Simulation summary

1. Al(CH3)Cl2/Ru(0001): detailed balance with unit sticking on rev-vdW-DF2 (remark: this method missed its lab check on binding energies; a bond is so stretched that an adsorbate may be little more than its pieces; some starts fell apart, so it may be short-lived) log10 of the desorption rate constant in s⁻¹ (200 °C) -8.9, log10 of the desorption rate constant in s⁻¹ (300 °C) -4.4, log10 of the desorption rate constant in s⁻¹ (400 °C) -1.4
2. MoO2Cl2 on the Si-terminated (110) surface of Mo5Si3: detailed balance with unit sticking on optB88-vdW//rev-vdW-DF2 (remark: the same calculation in rev-vdW-DF2 missed its lab check on binding energies) log10 of the desorption rate constant in s⁻¹ (200 °C) -7.5, log10 of the desorption rate constant in s⁻¹ (300 °C) -2.9, log10 of the desorption rate constant in s⁻¹ (400 °C) 0.3